First-principles data

Cu₂InO₄Y (P2/m)
functional: vdW-DF-cx
remark: doubtful: it includes the strain energy of another functional's geometry
ΔE_mix vs. R3̄m YCuO₂ and R3̄m InCuO₂: 27.83 meV per atom